Compound; Space group; Case; Theory; Remark; Result
CuPt3Y2; P63/mmc, hexagonal; -; GGA-PBEsol; -; "single-crystal elastic constant C33 277.5 GPa; single-crystal elastic constant C44 45.16 GPa; Poisson's ratio from the Hill-averaged bulk and shear moduli 0.315; longitudinal acoustic velocity (polycrystalline average) 4.420 km/s; aggregate shear-wave velocity V_S 2.297 km/s; Debye temperature from elastic constants 293.9 K"
BiCuPd6; P4/mmm, tetragonal; Pb-on-Bi substitution, 1 out of 4; HSE06; -; N(E) within ~0.4 eV of E_F 0.619 states/eV per atom
BiF6Ni; R-3, rhombohedral; Cd-on-Ni substitution, 1 out of 4; r²SCAN; doubtful: the cells may differ in a second way, such as a distortion that only some of them made, so their differences needn't come from the stated change; "total spin moment per cell 2 μ_B; maximum local spin moment 0.867 μ_B"
Pd2Se3SnTe3; Cm, monoclinic; neutral Pd vacancy (site 1 of 2), cell size N_atoms = 27; LDA; -; N(E) within ~0.4 eV of E_F 0.483 states/eV per atom
Cd5Se3Te3Zn; P3m1, trigonal; Bi-on-Te substitution (site 2 of 3), 1 out of 9; r²SCAN; -; ΔE_sub 2.18 eV
Al5As7In2; R3m, rhombohedral; Zn-on-In substitution (site 1 of 2), 1 out of 6; r²SCAN; -; "a-axis lattice constant 4.072 angstrom; c-axis lattice parameter 70.42 angstrom; mean distance between the dopant and its 4 nearest neighbours 2.439 angstrom; volumetric strain based on volume per atom -1.297 %"
(010) GaInPSb surface; Cm, monoclinic; d_slab = 10.6 Å; PBEsol+D3; -; calculated bandgap energy 0.81 eV
AlPdV6; Pm-3, cubic; neutral Pd vacancy, cell size N_atoms = 32; MS-PBEl; -; N(E) within ~0.4 eV of E_F 1.294 states/eV per atom
IrMoSi; Pnma, orthorhombic; -; HSE12s; -; N(E) within ~0.4 eV of E_F 0.551 states/eV per atom
(100) NbSiY surface; I4/mmm, tetragonal; d_slab = 5.9 Å; HSE06; doubtful: it includes the strain energy of another functional's geometry; surface energy per unit area 1.91 J/m^2
Hf2NbTe6; C2/m; -; HSE06+D3(BJ); -; ΔE_f -0.77 eV atom⁻¹
Mo3N4Ru; P-6m2, hexagonal; -; PBEsol+DMFT; -; "maximum PM-phase persistent d-shell moment 0.250 μ_B; highest instantaneous on-site magnetic moment of the d electrons 1.682 μ_B"
CuLuO2; P63/mmc, hexagonal; Ti-on-Lu substitution, 1 out of 8; r²SCAN; doubtful: the run may have ended in a false, metastable or unconverged electronic or spin state; mean distance between the dopant and its 6 nearest neighbours 2.109 angstrom
(001) B2IrLa2N2Rh surface; P-4m2, tetragonal; d_slab = 15.0 Å; r²SCAN; -; "mean NN distance 1.943 angstrom; distance between the top and bottom atomic planes of the slab 12.63 angstrom; minimum distance between any two atoms 1.452 angstrom"
Cs2F6Mo; P-3m1, trigonal; neutral H interstitial defect, cell size N_atoms = 27; HSE06; -; "calculated largest eigenvalue gap in the neighborhood of the Fermi level 3.589 eV; calculated energy gap between occupied and unoccupied states 0.117 eV; total spin moment per cell 7 μ_B; maximum local spin moment 1.597 μ_B"
Pt2Pd2Ni5; C2/m; (100) surface, 20.8 Å film; GGA-PBEsol; -; "N(E) within ~0.2 eV of E_F 1.602 states/eV per atom; spin polarisation of the electronic states near the Fermi level -64.47 %; maximum local spin moment 0.865 μ_B"
In2Te5(II); -; freestanding sheet, 3-layer-thick film; HSE12; -; calculated bandgap energy 1.52 eV
Cr3Ir; Pm-3n, cubic; Ti-on-Ir substitution, 1 out of 8; HSE06; -; ΔE_sub 0.00 eV
(010) AgF4Sc surface; P21/c, monoclinic; d_slab = 12.9 Å; HSE06; -; calculated bandgap energy 4.43 eV
Ru7Si6Zr4; Im-3m, cubic; -; r2SCAN+SOC; -; N(E) within ~0.4 eV of E_F 0.598 states/eV per atom
Hf3MnIr2; P4/mmm; -; LDA; -; N(E) within ~0.4 eV of E_F 0.575 states/eV per atom
(001) F6ReSr surface; Fm-3m, cubic; d_slab = 13.0 Å; GGA-PBEsol; -; maximum local spin moment 1.698 μ_B
(10-10) AgAu2RhSc4 surface; R-3m, rhombohedral; d_slab = 6.8 Å; N12; -; workfunction 3.09 eV
C2N2NbZr3; P-6m2, hexagonal; -; r²SCAN; -; N(E) within ~0.4 eV of E_F 0.302 states/eV per atom